{"compound": "α-cristobalite SiO₂(101) surface with 4.9 single silanol groups per nm²", "system": "band of the Si-O stretch of OH bonded to Si (mixed with the motion of the slab's own bonds; bend of OH bonded to Si; the higher in wavenumber of 2 such; 2 modes per cell) at the reacting site before the step O-MoCl4* + N2H4 → O-MoCl3(NHNH2)* + HCl (earlier: MoCl5 binds at O-H and loses Cl as HCl), cell area 1.6 nm²", "method": "r²SCAN+rVV10", "remark": "not checked against measurements", "out-of-plane IR intensity per cell [km/mol]": 170}
{"compound": "hydroxylated α-Al₂O₃(0001) (15.3 bridging OH/nm²)", "system": "band of the O-H stretch of weakly hydrogen-bonded OH bonded to two Al (the lower in wavenumber of 2 such; one mode per cell) at the reacting site before the step O-SiMe3* + TiCl4 → O-TiCl3* + SiMe3Cl (earlier: SiMe3(NMe2) binds at O-H and loses NMe2 as HNMe2), cell area 1.4 nm²", "method": "rev-vdW-DF2", "remark": "not checked against measurements", "out-of-plane IR intensity per cell [km/mol]": 4.8}
{"compound": "InGaZnO₄ (amorphous, surface OH: 6.9 nm⁻²)", "system": "band of the Ga-O stretch of OH bonded to Ga (the higher in wavenumber of 2 such; one mode per cell) at the reacting site before the step O-ZrCl3* + H2O → O-ZrCl2(OH)* + HCl (earlier: ZrCl4 binds at O-H and loses Cl as HCl), cell area 1.2 nm²", "method": "r²SCAN+rVV10", "remark": "not checked against measurements; one small patch, and a learned potential made the glass; other bonds also changed, which the equation doesn't show", "out-of-plane IR intensity per cell [km/mol]": 3.0}
{"compound": "Si(110) with adsorbed H covering the rest of the surface", "system": "band of the symmetric Si-H stretch of SiH3 bonded to Si (one mode per cell) at the reacting site after the step Si2H6(g) → SiH3* + SiH3* (at two bonded surface atoms (bare Si and bare Ge)), cell area 1.3 nm²", "method": "r²SCAN+rVV10", "remark": "not checked against measurements; the product may have lower forms", "out-of-plane IR intensity per cell [km/mol]": 5.8}
{"compound": "bare Ru(0001)", "system": "band of the C-H stretch of CH3 bonded to N (the 2nd highest in wavenumber of 7 such; 2 modes per cell) at the reacting site after the step Ta(NMe2)5 → Ta(NMe2)4* + NMe2*, 1.0 nm² cell", "method": "PBEsol", "remark": "not checked against measurements; another conformer than in r2SCAN+rVV10; the product may have lower forms", "out-of-plane IR intensity per cell [km/mol]": 2.7}
{"compound": "bare Cu(100)", "system": "band of the umbrella of CH3 bonded to Si (3 modes per cell) at the reacting site after the step SiMe3(NMe2) → SiMe3* + NMe2*, 1.0 nm² cell", "method": "PBEsol", "remark": "not checked against measurements; the product may have lower forms", "out-of-plane IR intensity per cell [km/mol]": 2.4}
{"compound": "hydroxylated monoclinic HfO2(-111), with 2.3 terminal OH and 2.3 bridging OH per nm²", "system": "band of the skeletal bend at CH bonded to two C (the 2nd highest in wavenumber of 3 such; one mode per cell) at the reacting site after the step OH* + aniline → NHPh* + H2O, 1.3 nm² cell", "method": "PBEsol", "remark": "not checked against measurements; the product may have lower forms", "out-of-plane IR intensity per cell [km/mol]": 0.4}
{"compound": "β-Si3N4(0001) with 6.0 NH2 and 6.0 NH per nm²", "system": "band of the bend of NH bonded to Hf and Si (one mode per cell) at the reacting site after the step N-H* + N-Hf(NH2)3* → (N)2Hf(NH2)2* + NH3 (earlier: HfCl4 binds at N-H and loses Cl as HCl, then NH3 replaces the grafted group's Cl with NH2, releasing HCl (three times)), 1.5 nm² cell", "method": "rev-vdW-DF2", "remark": "not checked against measurements; the product may have lower forms", "out-of-plane IR intensity per cell [km/mol]": 25}
{"compound": "bare (111)-oriented Rh", "system": "band of the skeletal bend at CH bonded to two C and Co (mixed with the antisymmetric Co-C stretch of CH bonded to two C and Co; 2 modes per cell) at the reacting site after the step CoCp(CO)2 → Co(C5H5)(CO)* + CO*, cell area 1.0 nm²", "method": "r²SCAN+rVV10", "remark": "not checked against measurements; the product may have lower forms", "out-of-plane IR intensity per cell [km/mol]": 0.6}